DFT results

Mn2 O7 Sc2 (Fd3̄m, #227) / r2SCAN+U / energy above hull: 0.0 meV/atom / density: 4.70 g/cm³
Cl6 Cs2 Li1 Sc1 (R3̄m, #166), Mg_{Sc}, 3a (0, 0, 0), allowed μ_i giving the lowest defect ΔH_f / r2SCAN+rVV10 with HSE06 band edges (remark: further charges may be stable) / formation energy with Fermi level at valence band top (charge +1): 1.28 eV / formation energy with Fermi level at valence band top (charge 0): 0.89 eV / formation energy with Fermi level at valence band top (charge -1): 2.51 eV